Calculated properties

## substitutional Cu on the Ru site at the Σ3 (112)[1-10] symmetric tilt grain boundary of CsCl-type RuAl, substituting for Ru 1.3 Å from the boundary plane, one solute atom per 0.87 nm²
r²SCAN results
remark: not checked against measurements; the host has moments that may be an artifact
E_seg vs. substitutional solute in bulk RuAl (E_seg < 0: segregation favored): -0.11 eV